Computed values

interstitial H near the a-HfO2/a-Al2O3 interface, 0.8 Å deep in the amorphous Al2O3 measured from interface #2, number of bonds: 1 to O for charge +1 e, 2 to Hf for charge -1 e by HISS (remark: one site in one model; not converged with the cell's size; its depth differs with its charge; the same calculation in HSE06 missed its lab check) => defect level (+1/-1) above EV of a-HfO2 3.92 eV
interstitial H near the a-HfO2/a-SiO2 interface, 5.5 Å deep in the amorphous HfO2 measured from interface #2, number of bonds: 1 to O for charge +2 e, 3 to Hf for charge -1 e by TASK (remark: one site in one model; a metastable level in HSE06; the glass itself may hold the carrier; the H stays a proton, with its electrons on the stack's own atoms; the same calculation in HSE06 missed its lab check) => defect level (+1/0) above EV of a-HfO2 5.00 eV